Computed values

DFT-r2SCAN run on Hf5C4N (Immm) finished: calculated energy gap = 0.0 eV
GW (G₀W₀@r2SCAN) run on SrY2Ga2O5S2 (I4/mmm), start: r²SCAN finished: calculated energy gap = 4.1 eV
DFT-PBEsol run on orthorhombic Ta3N5 finished: calculated energy gap = 1.1 eV
DFT-r2SCAN run on Rb2PbS3 (C2/m) finished: calculated energy gap = 1.7 eV
DFT-HSE06 run on (H3O)LiSO4 (Pna21) finished: calculated energy gap = 7.7 eV
DFT-HSE06 run on RhMoTe4 (Pmn2_1) finished: calculated energy gap = 0.0 eV
DFT-HSE06 run on NH4Cu2Mg2Br7 (Pc) finished: calculated energy gap = 3.5 eV
an optimally tuned hybrid with spin-orbit coupling run on ordered MgSe0.5S0.5 (R-3m) finished: calculated energy gap = 3.5 eV